DFT results

According to r2SCAN+rVV10, an unsupported (011) nanosheet comprising 3 cationic layers of antipolar Pbca-Hf₀.₅Zr₀.₅O₂ (indices based on a 10.0 × 5.2 × 5.1 Å unit cell, layered Hf/Zr ordering, bare surfaces) (remark: not checked against measurements; the film left that phase as it relaxed, and what it became depends on the search) has a surface excess energy per unit area relative to the parent crystal, averaged over both sides of 1.743 J m-2, a total energy relative to the bulk m-phase (P21/c) of 1345.3 meV per cation and a magnitude of the vacuum potential step across the slab of 0.63 eV.

According to HSE06 on r2SCAN+rVV10 geometries, a free-standing (001) film of 2 cation layers cut from monoclinic (P21/c) HfO2 (in-plane lattice relaxed, with areas as cut, bare) (remark: not checked against measurements; the film left that phase as it relaxed, and what it became depends on the search) has a surface excess energy per unit area relative to the parent crystal, averaged over both sides of 0.752 J m-2, a total energy relative to the bulk m-phase (P21/c) of 618.9 meV per cation and a magnitude of the vacuum potential step across the slab of 0.00 eV.

According to PBEsol on r2SCAN+rVV10 geometries, an unsupported (111) nanosheet comprising 4 cationic layers of orthorhombic Pca21-ZrO₂ (bulk P ∥ c, clean slab) (remark: not checked against measurements; includes the effect of the field from its faces' net charge) has a surface excess energy per unit area relative to the parent crystal, averaged over both sides of 1.262 J m-2 and a total energy relative to the bulk m-phase (P21/c) of 502.7 meV per cation.